- Ir<sub>3</sub>Lu<sub>2</sub>Si [R-3m, #166]: r2SCAN formation energy from the elements -1.05 eV per atom
- AlFe<sub>4</sub> [I4/m, #87]: r2SCAN formation energy from the elements -0.09 eV per atom